Formula  Space group  Case  Theory  Result
La5Ga2Sn  I4/mcm  -  r²SCAN+SOC  DOS near E_F (about ±0.4 eV) 0.979 states/eV per atom
LaTeO4F (110) surface  C2/m  11.8 Å thick  r²SCAN+D3(BJ)-ATM  E_vac − E_VBM 8.98 eV
MgRuAs  P-62m  neutral v_Ru center, 54 atoms per supercell  DFT-r2SCAN  avg. 1NN radial relaxation around the defect (+ outward, − inward) -0.016 Å; largest displacement magnitude among host-lattice atoms 0.108 Å
ScTaO4 (100) surface  Pmn21  7.8 Å thick  DFT (LDA)  E_vac − E_VBM 7.72 eV